Calculated properties

Task: estimate the AM05 result for Zn_Al (next to 3 As and 1 Sb) in rhombohedral Al₂AsSb (R3m) (on 1 of 14 sublattice sites).
Answer: theoretical widest DOS gap near the Fermi level EF 0.827 eV and theoretical energy separation between the highest filled and lowest empty states 0.000 eV

Task: estimate the GGA-PBEsol result for Si_Al (site 4 of 6) in rhombohedral GaAl₆N₇ (gallium aluminum nitride) (R3m) (with 4.17% silicon).
Answer: theoretical widest DOS gap near the Fermi level EF 2.460 eV and theoretical energy separation between the highest filled and lowest empty states 0.000 eV

Task: estimate the HSE06@PBE result for V_Se× (site 1 of 4) in rhombohedral MgZn₄SSe₄ (R3m) (periodic cell with 30 atoms).
Answer: theoretical widest DOS gap near the Fermi level EF 2.025 eV and theoretical energy separation between the highest filled and lowest empty states 2.025 eV

Task: estimate the r²SCAN result for S substituting for N in wurtzite GaN (P63mc) (under -0.75% of biaxial strain in the (0001) plane, 1 in 18).
Answer: theoretical widest DOS gap near the Fermi level EF 2.307 eV and theoretical energy separation between the highest filled and lowest empty states 0.000 eV
As measured, undoped GaN (hexagonal, P63mc) has a band gap of 3.4 eV.